1. rhombohedral ordered Cd0.8Zn0.2Te (space group R3m, #160), (11-20) face: r2SCAN+rVV10 E_vac − E_VBM 5.51 eV
2. triclinic BeLiBO3 (space group P-1, #2): DFT-HSE06 calculated direct gap Eg^dir 8.37 eV
3. cubic CdPt2Sb (space group Fm-3m, #225): r2SCAN+rVV10 cell volume per atom 18.0 Å3/atom
4. Ta3N5 (space group Cmcm), neutral N vacancy: DFT-r2SCAN vacancy-induced Δμ_tot 0.00 μ_B
5. tetragonal ordered ZnTe0.25Se0.75 (space group I-42m, #121): r2SCAN+rVV10 theoretical density 5.46 g cm⁻³, decomposition energy ΔEd (compound minus competing phases) 14 meV/atom, cohesive energy (E_coh) 2.89 eV atom⁻¹
6. orthorhombic Al19Ni5Y3 (space group Cmcm, #63): DFT-r2SCAN theoretical density 4.12 g cm⁻³, decomposition energy ΔEd (compound minus competing phases) 7 meV/atom, cohesive energy (E_coh) 4.38 eV atom⁻¹, density of states at the Fermi level 0.26 per eV per atom
7. orthorhombic AlAgMg (space group Amm2, #38), (011) face: RPBE ΔE_H (RPBE) -0.122 eV, CO adsorption energy (RPBE) -0.41 eV, DFT-RPBE adsorption energy of atomic hydrogen minus that of CO 0.29 eV
8. tetragonal TlLiTe (space group P4/nmm, #129): r2SCAN+rVV10 theoretical density 6.64 g cm⁻³, decomposition energy ΔEd (compound minus competing phases) 27 meV/atom, cohesive energy (E_coh) 2.88 eV atom⁻¹
9. tetragonal Pd4YSi2 (space group P4_2/mnm, #136): DFT-r2SCAN shear modulus μ 50 GPa, Young modulus 135 GPa
10. monoclinic Ti4HfN (space group C2/c, #15): DFT-r2SCAN K0 141 GPa
11. tetragonal SnMgCu2Te4 (space group I-42m, #121): r2SCAN+rVV10 magnetization M 0.00 μB per atom
12. hexagonal Ga2Mo2C (space group P6_3/mmc, #194): DFT-PBEsol theoretical density 8.03 g cm⁻³, density of states at the Fermi level 0.36 per eV per atom